First-principles data

When interstitial B in BN (F-43m) (charge -1, Cs but nearly C2v symmetry, atom: the defect's B, with 1 N and 2 B as neighbours) is calculated with r2SCAN, the on-site force constant (stiffest axis, with all other atoms held) is 70.8 eV/Å², the on-site force constant (middle axis, with all other atoms held) is 54.9 eV/Å² and the on-site force constant (softest axis, with all other atoms held) is 15.4 eV/Å².

When a defect pair of a Si atom occupying a Hf lattice site and a C atom occupying an O lattice site in hafnium(IV) oxide (Pca21) (charge +4, at a 4-fold site of O, C1 symmetry, atom: the defect's Si, with 4 O, 1 C and 1 Hf as neighbours) is calculated with r2SCAN, the on-site force constant (stiffest axis, with all other atoms held) is 48.1 eV/Å², the on-site force constant (middle axis, with all other atoms held) is 40.1 eV/Å² and the on-site force constant (softest axis, with all other atoms held) is 19.5 eV/Å².

When the H interstitial in cubic scandium sesquioxide (Ia-3) (charge -1, C3 symmetry, atom: the defect's H, with 4 Sc and 6 O as neighbours) is calculated with r2SCAN, the on-site force constant (stiffest axis, with all other atoms held) is 5.64 eV/Å², the on-site force constant (middle axis, with all other atoms held) is 5.62 eV/Å², the on-site force constant (softest axis, with all other atoms held) is 3.13 eV/Å² and the harmonic zero-point energy with H less that with D is 61 meV.

When a defect pair of the O interstitial and substitutional N in germanium-I (at the measured lattice, charge -1, C1 symmetry, atom: the defect's N, with 3 Ge as neighbours) is calculated with r2SCAN, the on-site force constant (stiffest axis, with all other atoms held) is 21.3 eV/Å², the on-site force constant (middle axis, with all other atoms held) is 15.9 eV/Å² and the on-site force constant (softest axis, with all other atoms held) is 2.11 eV/Å².

When a defect pair of a Si atom occupying an Al lattice site and a Be atom occupying an Al lattice site in zinc-blende aluminium arsenide (charge 0, Cs symmetry, atom: the defect's Be, with 4 As as neighbours) is calculated with r2SCAN, the on-site force constant (stiffest axis, with all other atoms held) is 6.87 eV/Å², the on-site force constant (middle axis, with all other atoms held) is 6.47 eV/Å² and the on-site force constant (softest axis, with all other atoms held) is 5.38 eV/Å².

When S on C's site next to interstitial C in C (Fd-3m) (charge +2, C1 symmetry, atom: the defect's C, with 3 C and 1 S as neighbours) is calculated with r2SCAN, the on-site force constant (stiffest axis, with all other atoms held) is 93.3 eV/Å², the on-site force constant (middle axis, with all other atoms held) is 47.0 eV/Å² and the on-site force constant (softest axis, with all other atoms held) is 31.1 eV/Å².

When Y on Ca's site next to interstitial H in CaF2 (Fm-3m) (charge 0, C4v symmetry, atom: the defect's H, with 1 Y, 8 F and 3 Ca as neighbours) is calculated with r2SCAN, the on-site force constant (stiffest axis, with all other atoms held) is 4.15 eV/Å², the on-site force constant (middle axis, with all other atoms held) is 3.68 eV/Å², the on-site force constant (softest axis, with all other atoms held) is 3.61 eV/Å² and the harmonic zero-point energy with H less that with D is 54 meV.

We ran r2SCAN on C on O's site next to Ta on Hf's site in HfZrO4 (Pc) (polar orthorhombic phase, Hf and Zr in alternate (001) planes, charge +3, at a 3-fold site of O, C1 symmetry, atom: the defect's C, with 2 O, 1 Ta and 1 Hf as neighbours) and found that its on-site force constant (stiffest axis, with all other atoms held) is 35.7 eV/Å², its on-site force constant (middle axis, with all other atoms held) is 16.1 eV/Å² and its on-site force constant (softest axis, with all other atoms held) is 12.8 eV/Å².

We ran r2SCAN on a Li atom occupying a Ga lattice site in beta-gallium sesquioxide (charge -2, at a 6-fold site of Ga, Cs symmetry, atom: the defect's Li, with 6 O as neighbours) and found that its on-site force constant (stiffest axis, with all other atoms held) is 4.80 eV/Å², its on-site force constant (middle axis, with all other atoms held) is 4.14 eV/Å² and its on-site force constant (softest axis, with all other atoms held) is 2.87 eV/Å².

When interstitial N next to interstitial N in wurtzite AlN (P63mc) (charge +2, Cs symmetry, atom: one of the defect's two N, with 2 N and 1 Al as neighbours) is calculated with r2SCAN, the on-site force constant (stiffest axis, with all other atoms held) is 72.4 eV/Å², the on-site force constant (middle axis, with all other atoms held) is 55.2 eV/Å² and the on-site force constant (softest axis, with all other atoms held) is 10.0 eV/Å².

When a defect pair of a N atom occupying an O lattice site and a N atom occupying an O lattice site in cubic diindium trioxide (charge +2, C2 symmetry, atom: the other of the defect's two N, with 1 N and 3 In as neighbours) is calculated with r2SCAN, the on-site force constant (stiffest axis, with all other atoms held) is 48.6 eV/Å², the on-site force constant (middle axis, with all other atoms held) is 7.42 eV/Å² and the on-site force constant (softest axis, with all other atoms held) is 4.36 eV/Å².

We ran r2SCAN on a defect pair of a Mg atom occupying a Si lattice site and a Cl atom occupying a C lattice site in 4H-carborundum (4H polytype, charge +1, Cs symmetry, atom: the defect's Mg, with 3 C and 1 Cl as neighbours) (remark: the structure may be metastable in r2SCAN) and found that its on-site force constant (stiffest axis, with all other atoms held) is 19.3 eV/Å², its on-site force constant (middle axis, with all other atoms held) is 18.6 eV/Å² and its on-site force constant (softest axis, with all other atoms held) is 9.98 eV/Å².